crystal; system; theory; remark; log10(net TOF / s⁻¹) at 150 °C, without competing reactions; log10(net TOF / s⁻¹) at 250 °C, without competing reactions; log10(net TOF / s⁻¹) at 350 °C, without competing reactions
clean W(110); "reaction Hf(OiPr)4 → C12H27HfO4* + H* (by C-H scission; Hf(OiPr)4 = tetraisopropoxohafnium) at a full inhibitor layer of butanethiol (bound by BuSH → C4H9S* + ½ H2; 6.1 per nm²), less one molecule per cell,, 1.48 nm² surface unit cell, gas-phase pressure of 10 Pa"; transition-state theory on r2SCAN+rVV10; "not checked against measurements; assumes that the H is carried off; the reference layer relaxed to a lower form; with estimated vibrations"; -12.3; -11.2; -10.4
OH-terminated disordered RuO2 layer on Ru(0001) at 3.8 OH/nm², modelling native ruthenium oxide; reaction O-H* + WF6 → O-WF5* + HF, 1.57 nm² surface unit cell, gas-phase pressure of 10 Pa; transition-state theory on optB88-vdW//r2SCAN+rVV10; "r2SCAN+rVV10 missed its lab check on sticking probabilities; a lower path may exist; includes a rearrangement of the surface; its electronic state is in doubt; one patch of a glass that a learned potential made; other bonds change too"; 0.9; 0.7; 0.6